* trigonal germanium carbide (GeC) (P3m1, #156): HSE03 computed band gap 2.47 eV